Simulation summary

* Zr6C5 [C2/m, No. 12], on the lattice of Ti6C5: rev-vdW-DF2 calculated band gap 0.00 eV
* AgInGeSe4 [I-4, No. 82], +1.5% uniaxial strain along [001]: DFT (PBEsol) volume 25.5 Å³ per atom